Calculated properties

r2SCAN meta-GGA run on CaY2ZrO6 in R3, +6.75% shear strain between [0001] and [11-20] finished: energy relative to the unstrained cell = 13.08 meV/atom, shear stress = 4.392 GPa
HSE06 hybrid DFT run on ZrPdSi in Pnma, +4.5% (001) biaxial strain, out-of-plane dimension fixed finished: energy relative to the unstrained cell = 72.16 meV/atom, mean in-plane stress, positive in tension = 14.03 GPa
SCAN+rVV10 run on tetragonal perovskite SrHfO3, uniaxial strain ∥ [110]: +1.5%, transverse dimensions constant finished: energy relative to the unstrained cell = 2.736 meV/atom, uniaxial stress, positive in tension = 4.613 GPa
PET-MAD-S 1.6 (machine-learned potential) run on Cd4ZnS5 in R3m, +2.4% (0001) biaxial strain, out-of-plane dimension fixed finished: energy relative to the unstrained cell = 11.48 meV/atom, mean in-plane stress, positive in tension = 3.016 GPa
PET-MAD-S 1.6 (machine-learned potential) run on Sn2GeSe6, two-dimensional structure, biaxially strained in plane by +1% finished: energy relative to the unstrained cell = 2.272 meV/atom, mean in-plane stress, positive in tension = 0.867 N/m
Stillinger-Weber (force field) run on ZnCd4S4Se in P1, uniaxial strain ∥ [010]: -0.5% finished: energy relative to the unstrained cell = 0.182 meV/atom, uniaxial stress, positive in tension = -0.447 GPa
PET-OMat-S (machine-learned potential) run on Pd6CoAl2 in Fmmm, +2% (001) biaxial strain, out-of-plane dimension fixed finished: energy relative to the unstrained cell = 11.44 meV/atom, mean in-plane stress, positive in tension = 5.960 GPa
r2SCAN meta-GGA run on beta-Sn in I41/amd, +2.4% uniaxial strain along [001], other dimensions held (remark: doubtful) finished: energy relative to the unstrained cell = 3.647 meV/atom
PET-MAD-S 1.6 (machine-learned potential) run on stannite Cu2HgSiTe4 in I-42m, -2% uniaxial strain along [100] finished: energy relative to the unstrained cell = 1.336 meV/atom, uniaxial stress, positive in tension = -0.725 GPa
rigid-ion Morse (force field) run on MgMnO2 in P21/m, +1.5% shear strain between [100] and [010] finished: energy relative to the unstrained cell = 0.612 meV/atom, shear stress = 1.279 GPa
r2SCAN meta-GGA run on In2Zr2Se3S3 in Pm, +2% equibiaxial strain in (001) (remark: doubtful) finished: energy relative to the unstrained cell = 4.561 meV/atom
SevenNet-l3i5 (machine-learned potential) run on Mg2Hg2ZnTe5 in I-4m2, +2% equibiaxial strain in (001) finished: energy relative to the unstrained cell = 2.940 meV/atom, mean in-plane stress, positive in tension = 0.678 GPa